Calculated properties

r2SCAN meta-GGA predicts that Al-doped ZnTe (F-43m, 6.25% of Zn sites substituted, 1.1×10²¹ cm⁻³) (periodic impurity array (q = 0), undoped r2SCAN+rVV10 latt. params., w/o SOC) (remark: the same calculation in HSE06 missed its lab check; the sampled k-points may miss some valleys) has an E<sub>F</sub> relative to the VB edge of 2.499 eV, an energy upshift ΔE of the fundamental absorption edge of 0.723 eV, an optical effective mass of electrons m*<sub>opt</sub> of 0.285 m_0 and an unscreened free-carrier plasma energy of 2.32 eV.
PBEsol + non-self-consistent spin-orbit coupling on rescaled r2SCAN geometries predicts that a freestanding 2.99-nm-thick (10-10)-oriented thin film of Pt<sub>2</sub>Al<sub>3</sub> (space group P-3m1) (25-layer slab, Al-terminated on both sides) has a N(E<sub>F</sub>) of 0.164 states/(eV atom).
r2SCAN+rVV10 predicts that the band of the C-H stretch of CH3 bonded to N (the 2nd highest in wavenumber of 3 such; 2 modes per cell) at the reacting site after the step SiMe3(NMe2) → SiMe3* + NMe2* on bare MgO(100) surface with no adsorbates (cell area 1.4 nm²) (remark: the product may have lower forms) has a mean bond length ⟨r⟩ of the stretching bonds of 1.109 angstrom and a Cartesian spring constant between the bonded atoms along the internuclear axis of 24.9 eV/Å².
r2SCAN meta-GGA gives an O atom (bonded to 2 In, 1 Ga and 1 Zn; 2.47 Å from the defect) at an O vacancy holding two H (charge +2; as one H on metal and a hydroxyl; the missing O was bonded to 1 In and 2 Ga; nearest metals Ga at 1.9 Å, In at 2.1 Å, Ga at 2.5 Å, In at 3.1 Å and Ga at 3.5 Å) in amorphous InGaZnO_x (In/Ga/Zn molar ratio 2/3/1) (remark: not checked against measurements; a learned potential made the glass; without the cell's charged background, about 0.2 eV higher per unit of positive charge; with the core hole its sign may differ) an initial-state chemical shift of the O 1s binding energy from its mean in the defect-free film of 0.19 eV and an initial-state ΔBE(O 1s) vs. the same atom without the defect of 0.18 eV.
HSE06 on r2SCAN geometries predicts that a Zn atom (bonded to 5 O; 3.35 Å from the defect) at interstitial H (charge +1; as a hydroxyl; nearest metals Zn at 2.5 Å, Zn at 2.6 Å, Zn at 2.6 Å, Zn at 2.7 Å and Zn at 2.9 Å) in amorphous InZnO_x (In/Zn = 1/2) (remark: such values missed their lab check; a learned potential made the glass) has a ⁶⁷Zn quadrupole coupling constant (C_Q) of -8.4 MHz.
r2SCAN meta-GGA predicts that Ga on Al's site next to N on O's site in alpha-Al2O3 (space group R-3c) (charge +3, atom: N with 2 O at 1.49 to 1.51 Å and 3 Al at 2.09 to 2.28 Å, part of the defect) has a QTAIM atomic charge of N in the ground state of -0.45 e.
HSE06 hybrid DFT predicts that Cl on C's site next to vanadium (V, which isn't a vacancy) on Si's site in 4H-SiC (space group P63mc) (on the hexagonal site of C and the hexagonal site of Si, net spin 2 μB at charge 0 and 3 μB at charge -1, in a metastable form at charge 0) (remark: the spin is unsure; depends on the cell's size; such energies were too low in their lab check) has a vertical photoionization energy for electron emission from charge state -1 of 0.83 eV, a vertical emission energy for radiative hole capture at charge state -1 of 2.31 eV and a vertical hole photoionization energy of the defect in charge state 0 of 3.11 eV.
rev-vdW-DF2//r2SCAN+rVV10 predicts that the etch step (*N)2(*NH)SnF + HF(g) + H2O(g) → (*N)2SnF2···*NH2 + H2O(g) (HF adding across the Sn-N back bond (to *NH), with H2O as the proton's relay; Sn in place of the reacting Si atom) on β-Si3N4(0001) with 6.0 NH2 and 6.0 NH per nm² (1.50 nm² cell) (remark: not checked against measurements) has an energy of co-adsorption of both molecules prior to reaction (exothermic negative) of -1.38 eV.
G0W0@ωB97X-D3(BJ)//ωB97X-D3(BJ) gives gaseous MoF3Cl2 (name: dichlorotrifluoromolybdenum) (remark: not checked against measurements) an electron binding energy of occupied level 7, numbered downward from the highest with degenerate levels taken together of 13.8 eV, an electron binding energy of occupied level 8, numbered downward from the highest with degenerate levels taken together of 14.6 eV, an electron binding energy of occupied level 9, numbered downward from the highest with degenerate levels taken together of 14.7 eV, an electron binding energy of occupied level 10, numbered downward from the highest with degenerate levels taken together of 15.2 eV, an electron binding energy of occupied level 11, numbered downward from the highest with degenerate levels taken together of 15.7 eV and an electron binding energy of occupied level 12, numbered downward from the highest with degenerate levels taken together of 16.3 eV.
HSE06 hybrid DFT predicts that an interstitial Fe atom in ordered Ga<sub>0.75</sub>Al<sub>0.25</sub>P (space group P-43m) (ordered alloy, chemical potentials referenced to the elemental phases) (remark: a lower state may be missing; a hybrid suits this metal reservoir poorly; not checked against measurements) has a midgap formation energy of 1.86 eV, a most stable charge state with the Fermi level at midgap of 1 e, a formation energy (charge +2, Fermi level at VBM) of 0.18 eV, a formation energy (charge +1, Fermi level at VBM) of 0.71 eV and a formation energy (charge 0, Fermi level at VBM) of 2.54 eV.
r2SCAN meta-GGA predicts that tetragonal (P42/nmc) Hf0.5Zr0.5O2 with La on 12.5% of the cation sites and compensating vacancies on 3.12% of the O sites (clamped to the polar phase's (001) plane at +2% biaxial strain, in its own lowest orientation, one quasi-random Hf14Zr14La4O62 cell) (remark: the same calculation in r2SCAN+rVV10 missed its lab check; the polar phase is strongly distorted; the tetragonal cell is distorted, and is tetragonal only on average) has a total energy relative to the ferroelectric orthorhombic (Pca2_1) film of 3.1 meV per formula unit.
LAK on r2SCAN geometries predicts that an O atom (bonded to 2 In and 2 Zn; 3.35 Å from the defect) at an O vacancy (charge +2; the missing O was bonded to 1 In, 1 Ga and 1 Zn; nearest metals Ga at 2.2 Å, In at 2.5 Å, Zn at 2.6 Å, In at 3.1 Å and Ga at 3.5 Å) in amorphous InGaZnO_x (In/Ga/Zn molar ratio 3/2/1) (remark: such values missed their lab check; a learned potential made the glass; the sign means little, as η is near 1) has a ¹⁷O quadrupole coupling constant (C_Q) of 2.76 MHz.
rev-vdW-DF2 predicts that the Rh(CH<sub>2</sub>CHCH<sub>2</sub>)(CO)<sub>2</sub>/RhAl(110) adsorption system (Al/Rh-terminated, 15.8 Al/nm² preadsorbed) (surface cell area 1.01 nm²) (remark: this method missed its lab check on clean surfaces; the surface itself rearranges) has a surface binding energy of the adsorbate, E<sub>b</sub> (negative if bound) of -2.02 eV.
optB86b-vdW on r2SCAN geometries gives Ti migration by the vacancy mechanism in RuAl (space group Pm-3m) (starting from Ti on Ru's site and a vacancy of Ru, whose lowest pair has Ti moved to Al's site, rich limits set by the pure elements or spontaneous vacancies, ignoring other compounds) (remark: the same calculation in r2SCAN missed its lab check; an upper bound; diffusion in real samples may be far faster) an activation energy of diffusion with equilibrium vacancies, Ru-rich of 3.63 eV and an activation energy of diffusion with equilibrium vacancies, Al-rich of 2.37 eV.
ωB97X-D3(BJ) gives the gas-phase protolysis SnH3Cl + H2 → SnH4 + HCl a r(H–Cl) for the bond formed in the second product of 1.28 angstrom and a Mayer bond index for the H-Cl bond formed in the second product of 0.99.
PBEsol (partly with r2SCAN force constants) + T-matrix and Boltzmann transport predicts that Sr on Ga's site in β-Ga2O3 (space group C2/m) (octahedral Ga site, charge -1, no free-carrier scattering, 1e20 defects/cm³, averaged over directions) (remark: the same calculation in r2SCAN missed its lab check on dopants that give free carriers) has a lattice thermal conductivity at room temperature with defect scattering from the mass difference only of 16.8 W/m·K.
r2SCAN meta-GGA predicts that an O atom (bonded to 1 Ga and 3 Zn at 1.97 to 2.08 Å) in amorphous Ga-Zn oxide (Ga:Zn = 1:2) (defect-free, quenched sample 3) (remark: such values missed their lab check; a learned potential made the glass) has a ¹⁷O quadrupole coupling constant (C_Q) of 2.48 MHz and a quadrupolar asymmetry parameter η<sub>Q</sub> of 0.83.
transition-state theory on r2SCAN+rVV10 predicts that the reaction Si-CH3 + HBr → Si-Br + CH4 of one molecule with one Si-CH3 bond in organosilicate glass (SiCOH) with one methyl group to three Si (modelled as Si30C10O55H30) (at one 1.83 Å bond picked as typical, with the attacked Si bonded to 3 O and 1 C, and the leaving C to 3 H and 1 Si at angles of 110°, 111° and 111° to the bond) (remark: not checked against measurements; the glass is a bond-switching model; no tunnelling or back reaction) has a decadic logarithm of the kinetic prefactor in s⁻¹ with the zero-point vibrational term at 25 °C of 12.7, a log10 rate coefficient (s⁻¹, molecule already at the bond, 400 °C) of -1.5, a lg r at 400 °C (reaction frequency r per bond in s⁻¹, gas uptake equilibrated at 1 bar) of -8.2, a decadic logarithm of the kinetic prefactor in s⁻¹ with the zero-point vibrational term at 400 °C of 12.7, a log10 rate coefficient (s⁻¹, molecule already at the bond, 900 °C) of 4.5 and a lg r at 900 °C (reaction frequency r per bond in s⁻¹, gas uptake equilibrated at 1 bar) of -2.3.
PBE0-D3(BJ)/SMD//B3LYP-D4 gives the reaction in water of the H<sub>2</sub>PO<sub>4</sub>⁻ anion with the silicon nitride model compound Si(NH<sub>2</sub>)<sub>2</sub>(OH)-N(SiH<sub>3</sub>)<sub>2</sub> to break the Si–N bond (3 additional explicit waters, etchant concentration 1 mol/L, associative mechanism, alternative to the lowest-energy path located) (remark: this method missed its lab check; ωB97M-V's Si-N barriers are far below those from measured etch rates) a Δ‡G at 25 °C (greatest increase from the reactants or any preceding local minimum) of 33.5 kJ mol⁻¹.
PBEsol on HSE06 geometries predicts that Ir on Ti's site in tetragonal SrTiO3 (space group I4/mcm) (charge +2, spin 3/2, about C1 symmetry, nucleus: Ir with 6 O at 1.89 to 1.92 Å, part of the defect and with the most spin) (remark: transition-metal guests' couplings missed their lab check; much of the isotropic part may be the PAW potential's error; the PAW potential made test molecules' isotropic parts too large; some of the distortion may be the host's own; the orbital term is left out, and may be large; the isotropic part lacks core polarization) has an A<sub>iso</sub>(¹⁹³Ir) of -46.1 MHz.
transition-state theory with Eckart tunneling on ωB97M-V//ωB97X-D3(BJ) predicts that the gas-phase ligand exchange Ir(cod)Cp + AlH3 → IrH(cod) + AlH2Cp (cod: 1,5-cyclooctadiene) (remark: not checked against measurements; in ωB97M-V at 300 °C it's limited by the products' separation, so only an upper bound; one step's saddle wasn't found in DFT) has a log10 per-collision reaction probability (HPL, 100 °C) of -19.1, a log10 per-collision reaction probability (HPL, 200 °C) of -14.5, a log10 per-collision reaction probability (HPL, 300 °C) of -11.6 and a log10 per-collision reaction probability (HPL, 400 °C) of -9.5.
harmonic transition-state theory on rev-vdW-DF2 gives I transfer from adsorbed SiIN(CH<sub>3</sub>)<sub>2</sub> to the Mo/Si-terminated tetragonal MoSi<sub>2</sub>(110) surface to give SiN(CH<sub>3</sub>)<sub>2</sub>* and I* (remark: this method missed its lab check on barriers; an adsorbate has partly split; the saddle has no imaginary mode on a rigid slab) a log₁₀ of the forward rate constant k<sub>f</sub> (s⁻¹) at 200 °C of 12.8, a log₁₀ of the forward rate constant k<sub>f</sub> (s⁻¹) at 300 °C of 13.0 and a log₁₀ of the forward rate constant k<sub>f</sub> (s⁻¹) at 400 °C of 13.1.
r2SCAN meta-GGA gives hydrogen interstitial defect in a-In-Mg-O, In/Mg = 5/1 (q = -1, d(H–In) = 1.87 Å, 2.11 Å, d<sub>min</sub>(H···O) = 2.56 Å) (remark: a learned potential made the glass; this method's wavenumbers just missed their lab check) a maximum harmonic vibrational wavenumber of H of 1329 cm^-1 and a H Bader charge of -0.46 e.
HSE06 hybrid DFT predicts that Sc on the Hf site next to Ta on the Hf site in ferroelectric orthorhombic HfO<sub>2</sub> (lowest-energy configuration for each charge state) (remark: the supercell may bias an open shell's anisotropy; not checked against measurements) has a lowest principal value of the elastic dipole tensor for q = -1, E<sub>F</sub> = E<sub>VBM</sub> (positive = expansive) of -3.7 eV, a second-largest principal value of the elastic dipole tensor P<sub>ij</sub> at q = -1 with the Fermi level at the valence band edge (positive sign for expansion) of 0.4 eV and a largest elastic dipole eigenvalue at charge -1, Fermi energy at the valence-band maximum (positive if the lattice expands) of 2.0 eV.